Computed values

PET-OMat-S+D3(BJ) (machine-learned potential) gives a neutral Sb-on-P antisite in Al4PAs2Sb [Pmm2] (32-atom cell, from the pure elements) a defect formation energy of 1.24 eV.
MACE-MPA-0 (machine-learned potential) gives a (0 0 1)-oriented MgPb surface [Pmma] (thickness t = 16.0 Å) a surface energy σ of 0.37 J/m².
rev-vdW-DF2 gives TaMoSe4 [P-3m1] a unit cell dimension a of 3.377 Å and a c lattice constant of 25.89 Å.
LDA gives ScInAlN3 [P3m1] a unit cell dimension a of 3.094 Å and a c lattice constant of 7.537 Å.
MACE-MPA-0 (machine-learned potential) predicts that Ti2CO2 [I-4m2] (remark: doubtful: it relaxed to a cell whose proportions differ from the given one's by over 8%) has an atomic volume of 12.2 A^3/atom.
PBE predicts that a (0 1 0)-oriented Ga2AlAsSb2 surface [Imm2] (thickness t = 8.5 Å) has a conduction band minimum below the vacuum level of 3.99 eV.
PBE gives a thin (100)-oriented layer of TaGa2Al (roughly 8 Å in thickness, outermost Al sites occupied by Tl) a work function Φ of 4.14 eV.
LDA predicts that a two-dimensional crystal of GeSb2SeTe3 [R3m] (thickness 1 layer) (remark: doubtful) has a valence band maximum below the vacuum level of 5.25 eV.
RPBE gives substitutional Al on the Sn site in MoSnSi [P3_212] (1-in-9 replacement) (remark: doubtful: it includes the strain energy of another functional's geometry) a substitution energy of -1.57 eV.
PET-OMat-S+D3(BJ) (machine-learned potential) gives In3Al3SbP2As3 [P31m] an incompressibility of 63 GPa.
r2SCAN+D4 predicts that a two-dimensional crystal of Bi2Te3 [R-3m] (thickness 1 layer) has a valence band maximum below the vacuum level of 5.63 eV. Experiment gives Bi2Te3 (R-3m) an ionisation energy of 5.3 eV (photoemission threshold).
PBE0@PBE predicts that a sheet of In2SeS [R3m] (3 layers) (remark: doubtful) has a conduction band minimum below the vacuum level of 4.53 eV.
PBEsol+D3(BJ) predicts that a two-dimensional crystal of BiSb3Se3Te3 (remark: doubtful) has a valence band maximum below the vacuum level of 5.00 eV.
WC gives a (1 0 0)-oriented LiCoPO4 surface [I-4] (thickness t = 9.5 Å) a maximum site-projected spin moment of 2.592 μB.
PBE gives the (100) surface of D022 VNi3 [I4/mmm] (3.5 Å film) a density of states within about 0.2 eV of the Fermi energy of 1.594 states/eV per atom.
LDA predicts that a (1 0 0)-oriented t-ZrO2 surface (thickness t = 10.7 Å) has a mean distance to the closest neighbouring atom of 2.023 Å, a slab thickness between the outermost nuclei of 9.336 Å and a shortest interatomic distance d_min of 1.993 Å.
mBJ gives Na substituting for Mg (12-fold site) in Mg3Al2N4 [C2/c] (16.7% Na) a calculated largest energy gap near the Fermi level of 3.889 eV and a calculated energy gap between occupied and unoccupied states of 0.000 eV.
PBE gives ordered Mg0.6Zn0.3Cd0.1O [Pm] a CBM effective mass of 0.28 m0.
r²SCAN predicts that Hg substituting for Ga in CuAu-ordered Ga2PAs [P-4m2] (12.5% Hg) has a unit cell dimension a of 3.959 Å, a c lattice constant of 5.617 Å, an avg. dopant–NN distance (4 neighbors) of 2.521 Å and a change in average atomic volume of 2.566 %.
r2SCAN+SOC predicts that NbW2MoS8 [Pmm2] has a density of states within about 0.4 eV of the Fermi energy of 0.209 states/eV per atom.
TPSS predicts that a (0 0 1)-oriented AlTaO4 surface [C2/m] (thickness t = 18.6 Å) has a conduction band minimum below the vacuum level of 3.01 eV.
PBEsol gives ordered ZrGe0.5Si1.5N4 [R3m] (remark: doubtful) a total (electronic + ionic) dielectric constant of 27.9.
PBEsol gives La2TaAsO8 [Cm] an atomic volume of 12.7 A^3/atom.
LDA predicts that a neutral missing Zn atom (site 3 of 4) in ordered Cd0.2Zn0.8O [Cm] (30 atoms/cell) (remark: doubtful: the moment doesn't fit the electron count, so bands are partly filled on this k-mesh) has a total magnetization of the cell of 1.784 μB and a maximum site-projected spin moment of 0.397 μB.